Computed values

compound  system  method  remark  log10 of the defect diffusion coefficient in cm²/s for charge state +2 at 100 °C  log10 of the defect diffusion coefficient in cm²/s for charge state +2 at 200 °C  log10 of the defect diffusion coefficient in cm²/s for charge state +2 at 300 °C  log10 of the defect diffusion coefficient in cm²/s for charge state +2 at 400 °C
amorphous InGaZnO₄ with an O vacancy, quenched at a rate of 270 K/ps  mean over samples  r2SCAN + transition-state theory  a learned potential made the glass; not checked against measurements  -20.0  -16.1  -13.5  -11.7